DFT results

compound	case	functional	remark	hafnium 4f binding energy minus its average over the interior of the amorphous HfO2 layer [eV]
amorphous HfO2 film on amorphous SiO2	Hf atom (bonded to 6 O at 1.97 to 2.63 Å; 5.0 Å into the amorphous HfO2 from the interface) in a stack	HSE06 ΔSCF	atoms' shifts narrowly missed their lab check; one small model of the interface; the frozen core made Hf's shifts 21% too large in test molecules	-0.31